DFT results

crystal	symmetry	system	functional	result
Cl₃HMn	P1̄	-	HSE	largest unsigned sphere-projected magnetic moment among manganese sites 4.46 Bohr magnetons
F₂ILiO₂	Cmcm	-	r²SCAN	principal EFG component Vzz at the F site 12.9 ×10²¹ V/m²; quadrupole asymmetry parameter for fluorine 0.25
SbSeZr	Immm	-	HSE	theoretical electronic band gap 0.00 eV
FeVZn	P3m1	-	r²SCAN	PDOS(EF) of vanadium 3d orbitals per eV per atom of V 0.96; PDOS(EF) of iron 3d orbitals per eV per atom of Fe 0.34; PDOS(EF) of zinc 3d orbitals per eV per atom of Zn 0.015
FeO₂₄P₆Ti₅	P1	-	r2SCAN+U	elastic stiffness constant C24 -16.9 GPa; elastic stiffness constant C25 -3.0 GPa; elastic stiffness constant C26 -27.9 GPa; elastic stiffness constant C34 -12.0 GPa; elastic stiffness constant C35 -22.7 GPa; elastic stiffness constant C36 -6.2 GPa
Cu₅KO₁₃V₃	P1̄	-	r2SCAN shifted to the HSE06 gap	direct-transition absorption onset at α = 1 × 10⁴ cm⁻¹ 3.35 eV; theoretical onset energy in excess of the band gap Eg 0.08 eV; direct-transition absorption onset at α = 10 × 10⁴ cm⁻¹ 3.58 eV; α_dir(589 nm) 0.00 per μm; ideal solar cell efficiency for a 0.5 μm thick absorber with direct absorption only 2.1 %
CoGaGe₂	Cmcm	-	r²SCAN	enthalpy of formation 0.07 eV/atom
Ca2Ag3AlSn4	P-4m2	119Sn Mössbauer spectrum	r²SCAN	mean IS (vs. CaSnO₃ or SnO₂) 1.95 mm/s
As₄FeSi₄	P1	-	r²SCAN	Pugh's ratio B/G 1.22; speed of sound (longitudinal) 6.57 km/s; shear sound velocity 4.11 km/s; average sound velocity 4.53 km/s; θD 515 K; minimum lattice contribution to the thermal conductivity 1.2 W/m·K
BiInO₃ (bismuth indate)	Pnma	-	HSE	theoretical electronic band gap 3.69 eV
AcMgTcO6	P312	-	r²SCAN	energy above the convex hull 50 meV per atom; E_coh 5.60 eV/atom; ρ 5.96 g/cm^3; E_form (SOC) -2.430 eV/atom
Cl₆PbTlV	P312	-	r2SCAN+U+rVV10	hole eff. mass (ab plane) 3.1 m₀; hole eff. mass (c direction) 2.1 m₀
AgRhF5	C2/c	-	r²SCAN	mean Bader basin volume V_Bader of Ag 18.3 Å3; mean Bader basin volume V_Bader of Rh 11.1 Å3; mean Bader basin volume V_Bader of F 14.3 Å3
Sr4Hf3TiO12	P-1	-	r²SCAN	[110] hole mass 2.3 m₀; hole mass 2° off [11̄0] 2.7 m₀; mh at 2° to the (001) plane normal 5.6 m₀
Ca₂IrO₆Pt	C2/m	-	r²SCAN	electron DOS effective mass 19 m₀; effective density of states in the conduction band at room temperature 2.1e+21 per cm³; CB1–CB2 separation within the CBM spin channel 0.21 eV; effective mass of a hole (m*h) 2.2 m₀; hole density-of-states effective mass 4.5 m₀; Nv at room temperature 2.4e+20 per cm³
CuSTeY	R3̄m	-	r²SCAN	enthalpy of formation -1.30 eV/atom